r²SCAN run on Mn5FeCo6(1 3 0) surface (Cmmm, no. 65) finished: surface formation energy = 2.30 J m-2
r²SCAN run on Ru3Rh(10-11) surface (P63/mmc, no. 194) finished: surface formation energy = 3.12 J m-2
r²SCAN+rVV10 run on ErCu4Ag(3 1 1) surface (F-43m, no. 216) finished: surface formation energy = 1.83 J m-2
r²SCAN run on NbSb3O7(0 1 0) surface (C2221, no. 20) (remark: perhaps lowered by a distortion) finished: surface formation energy = 0.10 J m-2
r²SCAN run on Ti3Nb2C4 (C2/m), (001) surface finished: surface formation energy = 2.49 J m-2
r²SCAN run on K6Si2O7(1 1 -1) surface (P21/c, no. 14) finished: surface formation energy = 0.50 J m-2
r²SCAN run on Ba15CdZr12Ti4O48(1 0 0) surface (Cm, no. 8) finished: surface formation energy = 1.05 J m-2
r²SCAN run on Fe4CoAl2(10-11) surface (R-3m, no. 166) finished: surface formation energy = 2.29 J m-2
r²SCAN run on Mg3Mn4Si4 (Immm), (101) surface finished: surface formation energy = 1.29 J m-2
r²SCAN run on LiNbN2(10-14) surface (R-3m, no. 166) finished: surface formation energy = 0.89 J m-2
r²SCAN run on Mn5Sn7(1 1 0) surface (I4mm, no. 107) finished: surface formation energy = 0.84 J m-2
r²SCAN run on C40 niobium disilicide(21-30) surface finished: surface formation energy = 2.25 J m-2